Simulation summary

reactant complex of the gas-phase oxidative addition Ru(cymene) + Si2H6 → Ru(cymene)(SiH3)2, triplet; cymene: p-cymene; ωB97X-V; q_Hirshfeld (first reactant fragment) 0.05 e; net spin population on the first reactant fragment 1.99